Computed values

ordered Ga₀.₅Al₀.₅Sb in P4̄m2
functional: Boltzmann equation in r2SCAN+rVV10
relative coherence contribution to the lattice thermal conductivity at 300 K (BTE, r2SCAN): 0.08 %
max/min LTC anisotropy at 300 K (DFT-r2SCAN + BTE): 1.13
κ_lat along the lowest-conductivity axis (T = 300 K, BTE, r²SCAN): 38.25 W/(m K)
average phonon linewidth-to-frequency ratio at 300 K from the Boltzmann transport equation with r2SCAN: 0.42 %
directionally averaged lattice thermal conductivity κL at 300 K from the r2SCAN phonon BTE: 41.56 W/(m K)

LiAsO₃ in C2/c
functional: Boltzmann equation in r2SCAN
relative coherence contribution to the lattice thermal conductivity at 300 K (BTE, r2SCAN): 28.67 %
max/min LTC anisotropy at 300 K (DFT-r2SCAN + BTE): 2.05
κ_lat along the lowest-conductivity axis (T = 300 K, r²SCAN): 1.46 W/(m K)
average phonon linewidth-to-frequency ratio at 300 K from the Boltzmann transport equation with r2SCAN: 7.13 %
directionally averaged lattice thermal conductivity κL at 300 K from the r2SCAN phonon BTE: 1.98 W/(m K)